First-principles data

crystal & system & method & remark & energy referenced to the polar Pca21 structure [meV per formula unit] \\
\hline
antipolar o-ZrO$_{2}$ (Pbca) with 18.8% Gd cation substitution compensated by 4.69% vacancies on the O sublattice & zero pressure, one Zr$_{26}$Gd$_{6}$O$_{61}$ SQS & PBEsol & not checked against measurements; the polar phase is strongly distorted; a more distorted form of the stress-free polar phase is lower; the antipolar phase is strongly distorted; a more distorted form of the stress-free antipolar phase is lower & -11.7 \\
Sn-doped monoclinic Hf$_{0.5}$Zr$_{0.5}$O$_{2}$ (P21/c) with 6.25% of cation sites doped and uncompensated O vacancies on 3.12% of O sites & zero pressure, one Hf$_{15}$Zr$_{15}$Sn$_{2}$O$_{62}$ SQS & r2SCAN+rVV10 & not checked against measurements & -20.1 \\